First-principles data

According to RPBE, the Zn-doped Σ3 (112)[1-10] symmetric tilt grain boundary of fcc Rh (1.41 at/nm² of solute) (remark: the same calculation in r2SCAN missed its lab check) has an E_seg at the most stable site (reference: most stable site in bulk Rh, negative = bound) of -0.10 eV.